Computed values

formula  symmetry  case  functional  surface energy [J/m²]
Ga2GeS(110)  I-42d  7.9 Å thick layer  DFT-PBEsol  0.63